Simulation summary

| Compound | System | Theory | Guest diffusion barrier [RT] | log10 of the Henry adsorption constant in mmol/(g bar) |
|---|---|---|---|---|
| SiO2 with ATO topology at 355 K and 1.6 bar | Xe alone | VASP (rev-vdW-DF2) | 0.601 | 1.13 |